compound	symmetry	system	functional	remark	result
tetragonal ZrHfScLiO$_6$	I$\bar{4}$, #82	-	r2SCAN meta-GGA	doubtful: it includes the strain energy of another functional's geometry	energy of formation -3.3 eV/atom
ZnB₄Ge	Pmmm, No. 47	-	DFT (PBEsol)	-	volume 9 Å³/atom
monoclinic Ta$_2$ScYO$_8$	C2, #5	constrained to the YLuTa$_2$O$_8$ lattice	DFT (PBE)	-	mean distance to the nearest neighbour 1.975 Å; mean distance from the Sc site to its 8 nearest neighbours 2.320 Å
NbW	R-3m	-	PET-OMAD-S (machine-learned potential)	-	energy of formation 0.4 eV/atom
rhombohedral HTaO$_3$	R$\bar{3}$, #148	-	DFT-LDA	doubtful: it includes the strain energy of another functional's geometry	energy of formation -2.1 eV/atom
KBiHf2O6	Amm2	+1.6% biaxial strain in the (001) plane	DFT (PBE)	doubtful	energy relative to the unstrained cell 6.222 meV/atom
tetragonal Al$_2$Ga$_3$N$_5$	I$\bar{4}$m2, #119	-	DFT-LDA	doubtful: it includes the strain energy of another functional's geometry	energy of formation -1.2 eV/atom
monoclinic AlInSb$_2$	Cm, #8	+0.75% biaxial strain parallel to (010)	DFT (PBEsol)	-	hole mass (harmonic mean over directions) 0.078 m_e; energy relative to the unstrained cell 1.036 meV/atom; mean in-plane stress, positive in tension 0.701 GPa